DFT results

Hf3ZrSe8 [R-3m]; rev-vdW-DF2; E_form: -1.34 eV/atom